[HSE06] zinc-blende InAs (F-43m), substitutional carbon impurity at the indium site (C_{In}), in the q = +1 charge state (remark: from a small supercell, whose images affect the defect strongly): C–As distance to the 4 nearest As neighbors = 2.12 angstrom, longitudinal force constant ΦL(C–As) for the 4 As atoms nearest to C = 4.0 eV/Å²
[PBEsol] zinc-blende AlAs (F-43m), substitutional carbon impurity at the aluminum site (C_{Al}), in the q = -1 charge state (remark: from a small supercell, whose images affect the defect strongly): C–As distance to the 4 nearest As neighbors = 2.18 angstrom, longitudinal force constant ΦL(C–As) for the 4 As atoms nearest to C = 3.2 eV/Å²
[r2SCAN] ZB GaAs, substitutional carbon impurity at the gallium site (C_{Ga}), in the q = -1 charge state: C–As distance to the 4 nearest As neighbors = 2.20 angstrom, longitudinal force constant ΦL(C–As) for the 4 As atoms nearest to C = 2.6 eV/Å²